Computed values

1. Cs₄KLiFe₂F₁₂ [R3̄m]: r2SCAN+U shifted to the HSE06 gap index of refraction at 589 nm for light polarized perpendicular to the c-axis 1.52, refractive index n_c at 589 nm 1.53
2. Na₃DyTm₂S₆ [C2/m]: HSE06 (remark: 4f levels left out) calculated min. direct gap 3.66 eV
3. Cu₂CoF₉ [C2/m]: r2SCAN+U Co quadrupolar coupling constant C_Q (absolute value) 235 MHz, Co NQR frequency ν_NQR (highest line) 50.3 MHz
4. Ru2In2Ga [P4/mbm]: r2SCAN maximum ρλ over the transport axes 62.8 ×10⁻¹⁶ Ω m²
5. LaGaSi2 [P-3m1]: r2SCAN interband ε_2 at 0.5 eV 64, interband ε_2 at 0.75 eV 30, interband ε_2 at 1 eV 22, interband ε_2 at 1.25 eV 24, interband ε_2 at 1.5 eV 25, interband ε_2 at 2 eV 16
6. LaRuIr₂Ga₄ [R3̄m], 193Ir Mössbauer effect: r2SCAN δ_IS (Ir, rel. to Ir metal) -0.37 mm/s
7. ScRh₂Ge [Cmcm]: r2SCAN unscreened Drude plasma energy 3.99 eV, lowest of the three principal unscreened plasma energies 3.48 eV, lowest bulk plasmon energy 12.60 eV, fraction of incident sunlight absorbed by an opaque specimen 49 %, visible transmittance T_vis at a film thickness of 10 nm 26 %, hyperbolic window width 0.00 eV
8. VNi₆ [R3̄m]: r2SCAN number of 3d electrons per vanadium atom in filled states 3.9, occupied V 3d band center relative to the Fermi level -2.73 eV, number of 3d electrons per nickel atom in filled states 8.8, occupied Ni 3d band center relative to the Fermi level -1.98 eV